{"compound": "Be2Cu2Co", "space_group": "I4/mmm", "method": "PBEsol", "logarithmic average phonon frequency ω_log [meV]": 28.9, "λ⟨ω²⟩ [meV²]": 249}
{"compound": "ThPb", "space_group": "Fm-3m", "method": "PBEsol", "logarithmic average phonon frequency ω_log [meV]": 9.3, "λ⟨ω²⟩ [meV²]": 12}
{"compound": "Fe4ThYGe4", "space_group": "P4/mmm", "method": "PBEsol", "logarithmic average phonon frequency ω_log [meV]": 16.1, "λ⟨ω²⟩ [meV²]": 109}